DFT results

r2SCAN+rVV10 with HSE06 band edges gives KErTe$_{2}$(10-14) deposited on SiO$_{2}$(101) [I-42d] (remark: 4f levels left out) a valence-band offset (KErTe$_{2}$ minus SiO$_{2}$) of 4.18 eV and a conduction-band offset (KErTe$_{2}$ minus SiO$_{2}$) of -2.01 eV.

r2SCAN+rVV10 with HSE06 band edges predicts that BeSiN$_{2}$(100) deposited on Ta$_{2}$O$_{5}$(100) has a valence-band offset (BeSiN$_{2}$ minus Ta$_{2}$O$_{5}$) of 1.14 eV and a conduction-band offset (BeSiN$_{2}$ minus Ta$_{2}$O$_{5}$) of 2.95 eV.

r2SCAN+rVV10 with HSE06 band edges predicts that SrMnO$_{3}$(111) deposited on rhombohedral Al$_{2}$O$_{3}$(01-12) has a valence-band offset (SrMnO$_{3}$ minus Al$_{2}$O$_{3}$) of 1.28 eV and a conduction-band offset (SrMnO$_{3}$ minus Al$_{2}$O$_{3}$) of -4.96 eV.

r2SCAN+rVV10 with HSE06 band edges gives RuS$_{2}$(100) deposited on Si(100) a valence-band offset (RuS$_{2}$ minus Si) of -0.87 eV and a conduction-band offset (RuS$_{2}$ minus Si) of -0.23 eV.

r2SCAN+rVV10 with HSE06 band edges predicts that Ca$_{2}$AsI(10-14) deposited on NaF(100) has a valence-band offset (Ca$_{2}$AsI minus NaF) of 5.78 eV and a conduction-band offset (Ca$_{2}$AsI minus NaF) of -0.96 eV.

r2SCAN+rVV10 with HSE06 band edges gives a WO₃(001)/Cu₂ZnGeS₄(001) heterostructure a valence-band offset (WO$_{3}$ minus Cu$_{2}$ZnGeS$_{4}$) of -1.61 eV and a conduction-band offset (WO$_{3}$ minus Cu$_{2}$ZnGeS$_{4}$) of -1.61 eV.

r2SCAN+rVV10 with HSE06 band edges gives Pnma LaGaO3(001) on Ia-3 Dy2O3(110) (remark: 4f levels left out) a valence-band offset (LaGaO$_{3}$ minus Dy$_{2}$O$_{3}$) of -0.31 eV and a conduction-band offset (LaGaO$_{3}$ minus Dy$_{2}$O$_{3}$) of -0.30 eV.

r2SCAN+rVV10 with HSE06 band edges gives KLaS$_{2}$(10-14) deposited on B$_{2}$O$_{3}$(01-11) a valence-band offset (KLaS$_{2}$ minus B$_{2}$O$_{3}$) of 2.70 eV and a conduction-band offset (KLaS$_{2}$ minus B$_{2}$O$_{3}$) of -2.37 eV.

r2SCAN+rVV10 with HSE06 band edges predicts that trigonal Si$_{3}$N$_{4}$(10-10) deposited on CdTe(110) has a valence-band offset (Si$_{3}$N$_{4}$ minus CdTe) of -1.50 eV and a conduction-band offset (Si$_{3}$N$_{4}$ minus CdTe) of 3.35 eV.

r2SCAN+rVV10 with HSE06 band edges predicts that In$_{2}$Ge$_{2}$O$_{7}$(110) deposited on InPO$_{4}$(112) has a valence-band offset (In$_{2}$Ge$_{2}$O$_{7}$ minus InPO$_{4}$) of -0.21 eV and a conduction-band offset (In$_{2}$Ge$_{2}$O$_{7}$ minus InPO$_{4}$) of -0.86 eV.

r2SCAN+rVV10 with HSE06 band edges predicts that Ge(100) deposited on NaInSe$_{2}$(10-14) has a valence-band offset (Ge minus NaInSe$_{2}$) of 1.79 eV and a conduction-band offset (Ge minus NaInSe$_{2}$) of 0.68 eV.

r2SCAN+rVV10 with HSE06 band edges predicts that P2/c YTaO4(001) on Cmc21 Zn2PN3(100) has a valence-band offset (YTaO$_{4}$ minus Zn$_{2}$PN$_{3}$) of -1.22 eV and a conduction-band offset (YTaO$_{4}$ minus Zn$_{2}$PN$_{3}$) of 0.20 eV.

r2SCAN+rVV10 with dielectric-dependent hybrid r2SCAN band edges gives cubic CuI(110) deposited on InGaAs$_{2}$(100) [zincblende (110)], fit 3 (remark: this method missed its lab check) a valence-band offset (CuI minus InGaAs$_{2}$) of 0.19 eV and a conduction-band offset (CuI minus InGaAs$_{2}$) of 2.54 eV.

r2SCAN+rVV10 with HSE06 band edges gives C2/c ZnSiO3(110) on I-42d CuInS2(101) a valence-band offset (ZnSiO$_{3}$ minus CuInS$_{2}$) of -2.99 eV and a conduction-band offset (ZnSiO$_{3}$ minus CuInS$_{2}$) of 1.37 eV.

r2SCAN+rVV10 with HSE06 band edges gives R-3 ZnSnF6(01-12) on R3c BiAlO3(11-20) a valence-band offset (ZnSnF$_{6}$ minus BiAlO$_{3}$) of -3.14 eV.

r2SCAN+rVV10 gives CuInSe$_{2}$(110) deposited on CdGeAs$_{2}$(110) (remark: not checked against measurements) a valence-band offset (CuInSe$_{2}$ minus CdGeAs$_{2}$) of 0.06 eV and a conduction-band offset (CuInSe$_{2}$ minus CdGeAs$_{2}$) of -0.04 eV.

r2SCAN+rVV10 with HSE06 band edges predicts that AlF$_{3}$(10-14) deposited on SrCN$_{2}$(01-12) has a valence-band offset (AlF$_{3}$ minus SrCN$_{2}$) of -5.37 eV and a conduction-band offset (AlF$_{3}$ minus SrCN$_{2}$) of 0.97 eV.

r2SCAN+rVV10 with HSE06 band edges predicts that cubic ZnS(110) deposited on XeF$_{2}$(110) has a valence-band offset (ZnS minus XeF$_{2}$) of 1.92 eV and a conduction-band offset (ZnS minus XeF$_{2}$) of 1.45 eV.

r2SCAN+rVV10 with HSE06 band edges gives BaGeF$_{6}$(01-12) deposited on P$_{2}$O$_{5}$(100) a valence-band offset (BaGeF$_{6}$ minus P$_{2}$O$_{5}$) of 0.22 eV and a conduction-band offset (BaGeF$_{6}$ minus P$_{2}$O$_{5}$) of 1.17 eV.

r2SCAN+rVV10 with HSE06 band edges gives MgV$_{2}$O$_{6}$(001) deposited on Si(110) a valence-band offset (MgV$_{2}$O$_{6}$ minus Si) of -2.86 eV and a conduction-band offset (MgV$_{2}$O$_{6}$ minus Si) of 0.01 eV.

r2SCAN+rVV10 with HSE06 band edges predicts that CdZnTe$_{2}$(112) [zincblende (110)] deposited on AgAlTe$_{2}$(110), fit 2 (remark: not checked against measurements) has a valence-band offset (CdZnTe$_{2}$ minus AgAlTe$_{2}$) of 0.06 eV and a conduction-band offset (CdZnTe$_{2}$ minus AgAlTe$_{2}$) of -0.37 eV.

r2SCAN+rVV10 with HSE06 band edges predicts that Bi$_{2}$O$_{2}$Te(103) deposited on TiNiSn(110) has a valence-band offset (Bi$_{2}$O$_{2}$Te minus TiNiSn) of 0.01 eV.

r2SCAN+rVV10 with HSE06 band edges gives I4/mmm Ba4Sb2O(001) on Fm-3m CaTe(100) a valence-band offset (Ba$_{4}$Sb$_{2}$O minus CaTe) of 0.90 eV and a conduction-band offset (Ba$_{4}$Sb$_{2}$O minus CaTe) of -0.17 eV.

r2SCAN+rVV10 with dielectric-dependent hybrid r2SCAN band edges gives I-42d ZnSiAs2(110) on P-4m2 AlInP2(100) [zincblende (110)], fit 2 (remark: not checked against measurements) a valence-band offset (ZnSiAs$_{2}$ minus AlInP$_{2}$) of 0.59 eV and a conduction-band offset (ZnSiAs$_{2}$ minus AlInP$_{2}$) of -0.01 eV.

r2SCAN+rVV10 with HSE06 band edges gives TlErS$_{2}$(0001) deposited on Nb$_{2}$Se$_{9}$(010) (remark: 4f levels left out) a valence-band offset (TlErS$_{2}$ minus Nb$_{2}$Se$_{9}$) of 0.61 eV and a conduction-band offset (TlErS$_{2}$ minus Nb$_{2}$Se$_{9}$) of 0.93 eV.

r2SCAN+rVV10 with HSE06 band edges predicts that P63mc InN(10-10) on P212121 BaSiO3(001) has a valence-band offset (InN minus BaSiO$_{3}$) of 2.12 eV and a conduction-band offset (InN minus BaSiO$_{3}$) of -3.65 eV.

r2SCAN+rVV10 with HSE06 band edges predicts that Ge(111) deposited on MgAl$_{2}$C$_{2}$(0001) has a valence-band offset (Ge minus MgAl$_{2}$C$_{2}$) of 0.85 eV and a conduction-band offset (Ge minus MgAl$_{2}$C$_{2}$) of -1.01 eV.

HSE06 predicts that AlInP$_{2}$(112) [zincblende (110)] deposited on AlInAs$_{2}$(100) [zincblende (110)], fit 4 (remark: not checked against measurements) has a valence-band offset (AlInP$_{2}$ minus AlInAs$_{2}$) of -0.58 eV and a conduction-band offset (AlInP$_{2}$ minus AlInAs$_{2}$) of 0.19 eV.

r2SCAN+rVV10 with HSE06 band edges predicts that ZnTe(110) deposited on cubic CuI(110) (remark: not checked against measurements) has a valence-band offset (ZnTe minus CuI) of 0.10 eV and a conduction-band offset (ZnTe minus CuI) of -0.42 eV.

r2SCAN+rVV10 with HSE06 band edges gives RbO(011) deposited on Nb$_{2}$O$_{5}$(100) a valence-band offset (RbO minus Nb$_{2}$O$_{5}$) of 3.28 eV and a conduction-band offset (RbO minus Nb$_{2}$O$_{5}$) of 2.67 eV.

r2SCAN+rVV10 predicts that CdSnP$_{2}$(110) deposited on ZnSnAs$_{2}$(110) (remark: not checked against measurements) has a valence-band offset (CdSnP$_{2}$ minus ZnSnAs$_{2}$) of -0.39 eV and a conduction-band offset (CdSnP$_{2}$ minus ZnSnAs$_{2}$) of 0.17 eV.

r2SCAN+rVV10 with HSE06 band edges predicts that cubic CdS(110) deposited on As$_{2}$Se$_{3}$(010) has a valence-band offset (CdS minus As$_{2}$Se$_{3}$) of -0.56 eV and a conduction-band offset (CdS minus As$_{2}$Se$_{3}$) of -0.42 eV.